First-principles data

r2SCAN molecular dynamics predicts that the recoil ejection of Br from the surface of slab of Si(100)-(2×1) with each dimer atom capped by one H and 1.7 caps per nm² subsequently exchanged for Br (one trajectory with 4.947 eV imparted along the outward normal to the topmost atom, Br, held to the surface by 1 Br-Si bond, 1.18 nm² surface cell at 0 K) has a m(Br) within the atomic spheres at t = 16.19 fs of 0.00 Bohr magnetons, a m(Br) within the atomic spheres at t = 33.79 fs of 0.00 Bohr magnetons, a m(Br) within the atomic spheres at t = 53.59 fs of 0.00 Bohr magnetons, a m(Br) within the atomic spheres at t = 77.79 fs of 0.00 Bohr magnetons and a m(Br) within the atomic spheres at t = 110.79 fs of 0.42 Bohr magnetons.